B6N5P [R3, #146], (0001) plane strained biaxially by -3.6%, remaining dimensions unchanged by GW (G₀W₀@PBEsol) → calculated smallest valence-to-conduction band gap at the same k-point 4.655 eV
GeIn3SbSe7 [P3m1] by rev-vdW-DF2 (remark: doubtful: the gap is so narrow that the bands may be crossed or inverted) → calculated smallest valence-to-conduction band gap at the same k-point 0.524 eV
cotunnite (PbCl2) [Pnma], +0.8% uniaxial strain along [100] by HSE06@PBE → calculated smallest valence-to-conduction band gap at the same k-point 5.003 eV [experimental value: unstrained PbCl2 (orthorhombic, Pnma): band gap = 4.88 eV (298 K)]
In2ScGaO6 [R3, #146], under uniaxial strain of -0.8% in the [11-20] direction by PBE → calculated smallest valence-to-conduction band gap at the same k-point 2.290 eV
Sr2ZrTiO6 [Pmm2, #25], fixed Ba2ZrTiO6 cell by LDA → calculated smallest valence-to-conduction band gap at the same k-point 2.622 eV
ZrSnS4 [P2/m, #10], at p = 1.5 GPa by HSE06 → calculated smallest valence-to-conduction band gap at the same k-point 1.178 eV
Ge2Sc2Se5 [P-3m1, #164] by HSE06 → calculated smallest valence-to-conduction band gap at the same k-point 1.197 eV
Cs2RbAsBr6 [Fm-3m, #225], (001)-plane biaxial strain: +1.5% by HSE06@PBE → calculated smallest valence-to-conduction band gap at the same k-point 3.704 eV